* (100) Zr5NbC5 surface (space group C2/m), 4.9 Å film: DFT-PBEsol near-Fermi-level density of states (DOS, window half-width ≈ 0.2 eV) 0.617 states/eV per atom
* (10-10) FeB2 surface (space group P63/mmc), 7.2 Å film: optPBE-vdW near-Fermi-level density of states (DOS, window half-width ≈ 0.2 eV) 0.353 states/eV per atom, spin polarisation in the vicinity of the Fermi level -29.22 %, maximum site-projected spin moment 0.732 Bohr magnetons
* (11-20) GaBAs2 surface (space group P3m1), 7.3 Å film: PET-OMat-S+D3(BJ) (machine-learned potential) surface energy per unit area 0.6 J m⁻²
* (101) Sc2Ge surface (space group P4/nmm), 10.6 Å film: HSE03 computed E_g 0.0 eV
* TiNb3C2N2 (space group I4/mmm), neutral C-on-N antisite, 32-atom cell: DFT-HSE06 near-Fermi-level density of states (DOS, window half-width ≈ 0.4 eV) 0.320 states/eV per atom
* CsRbCd2P2 (space group P-3m1), Ge_P center, 1 in 8: DFT-r2SCAN a 4.432 Å, lattice constant c 11.26 Å, average of the 3 shortest interatomic distances from the doping site 2.598 Å, ΔV_atom/V_atom 1.635 %
* Rh4Zn3Sb (space group I4/mmm): DFT-HSE06 computed E_g 0.0 eV
* Ga4NP2Sb (space group Pmm2), Se substituting for Sb, 1 in 4: PET-MAD-S 1.6 (machine-learned potential) energy of substitution -1.1 eV
* Al4P2BiAs (space group I-4): MS-PBEl formation energy from the elements -0.4 eV/atom
* (100) Al5PSb4 surface (space group I-4), 9.5 Å film: DFT-PBEsol valence band maximum below the vacuum level 4.6 eV
* WInO4 (space group Cmmm), V_W^{0} center, 24-atom cell: DFT-r2SCAN average outward displacement of the defect's nearest neighbors 0.174 Å, displacement d_max of the most displaced host atom 0.222 Å
* InCl3, Ti substituting for In in a sheet, 1 in 8: DFT-PBEsol computed widest DOS gap near the Fermi level E_F 2.876 eV, computed highest occupied to lowest unoccupied eigenvalue gap 0.212 eV
* K2TiRuO6 (space group Fm-3m), Ru_Ti^{0} center, 40-atom cell: SCAN+rVV10 near-Fermi-level density of states (DOS, window half-width ≈ 0.4 eV) 0.484 states/eV per atom
* (10-10) Ta2Co3Sn surface (space group P63/mmc), 12.9 Å film: r2SCAN+rVV10 workfunction 4.6 eV
* Cd2Zn4STe4Se (space group Cm): Stillinger-Weber (force field) cell volume per atom 28 Å^3/atom
* In7AlP8 (space group Fmm2), neutral In vacancy (site 3 of 3), 32-atom cell, from the pure elements: DFT-PBEsol (remark: doubtful) formation energy 4.1 eV
* hafnon (HfSiO4), Re_Si center, 12.5% Re: DFT-PBEsol (remark: doubtful: the run may have ended in a false, metastable or unconverged electronic or spin state) a 6.597 Å, lattice constant c 6.062 Å, average of the 4 shortest interatomic distances from the doping site 1.849 Å, ΔV_atom/V_atom 2.051 %
* (100) Cs2IrCl4Br2 surface (space group I4/mmm), 7.4 Å film: DFT (LDA) workfunction 6.1 eV
* (10-11) Ta6Nb surface (space group R-3), 8.2 Å film: DFT-PBEsol near-Fermi-level density of states (DOS, window half-width ≈ 0.2 eV) 1.282 states/eV per atom
* CsLiCl2 (space group P4/nmm): OFR2 computed widest DOS gap near the Fermi level E_F 5.305 eV, computed highest occupied to lowest unoccupied eigenvalue gap 5.305 eV
* BaNbAs (space group P4/nmm): DFT-r2SCAN a 4.056 Å, lattice constant c 11.18 Å
* (11-20) BaSrPtZn surface (space group R3m), 4.4 Å film: DFT-r2SCAN surface energy per unit area 0.5 J m⁻²
* Sn2GeSi5 (space group P3m1), Si_Ge^{0} center (site 2 of 2), 64-atom cell, from the pure elements: DFT (LDA) (remark: doubtful: it includes the strain energy of another functional's geometry) formation energy 0.1 eV
* CaCuF5 (space group P-1): DFT-PBEsol (remark: not the ground state) near-Fermi-level density of states (DOS, window half-width ≈ 0.4 eV) 0.256 states/eV per atom, spin polarisation in the vicinity of the Fermi level 52.12 %, maximum site-projected spin moment 0.927 Bohr magnetons